Simulation summary

(1 0 0)-oriented melilite-type Be<sub>2</sub>Y<sub>2</sub>SiO<sub>7</sub> surface, slab thickness = 10.9 Å; r2SCAN meta-GGA; ionization potential: 6.00 eV
BaIrRhB2 (I-4m2), (100) surface, 7.8 Å film; r2SCAN meta-GGA; mean distance to the nearest neighbour: 2.240 Å; distance between the film's outermost nuclei: 6.510 Å; shortest distance between two atoms: 1.992 Å
(0 1 0)-oriented Ca<sub>6</sub>Zn<sub>5</sub>Ga surface (Cmmm), slab thickness = 15.3 Å; r2SCAN meta-GGA; work function: 3.07 eV
(11-20)-oriented In<sub>4</sub>PAs<sub>3</sub> surface (R-3m), slab thickness = 9.9 Å; r2SCAN meta-GGA; mean distance to the nearest neighbour: 2.704 Å; distance between the film's outermost nuclei: 8.499 Å; shortest distance between two atoms: 2.593 Å
(0 0 1)-oriented YTaN<sub>2</sub>O surface (Pnma), slab thickness = 11.0 Å; GGA-PBEsol; surface energy: 1.78 J/m²
Pt<sub>5</sub>Se<sub>8</sub>Te<sub>2</sub> (P3m1); r2SCAN+D3(BJ); lattice constant a: 3.803 Å; lattice constant c: 25.62 Å
rutile iridium dioxide, Pt atom occupying an Ir lattice site, site fraction 1/8; r2SCAN meta-GGA; density of states within about 0.4 eV of the Fermi level: 0.451 states/eV per atom
Ba2NiF6, (0001) film, about 9 Å thick (on the ordered crystal's own axes); HISS; largest spin moment on one atom: 1.794 μB
Ti<sub>5</sub>Nb<sub>4</sub> (Fmmm); LDA (VWN); calculated band gap: 0.00 eV
NbPd3Zn2 (P4/mmm), Ti substituting for Nb, 1 in 4; N12; density of states within about 0.4 eV of the Fermi level: 0.448 states/eV per atom
(11-20)-oriented CaGeSeO<sub>6</sub> surface (P312), slab thickness = 9.8 Å; MACE-MPA-0 (machine-learned potential); surface energy: 0.89 J/m²
YbCoIn<sub>5</sub> (P4/mmm), neutral missing Yb atom, vs. pure elements, 28 atoms/cell; r2SCAN+rVV10; formation energy: 2.54 eV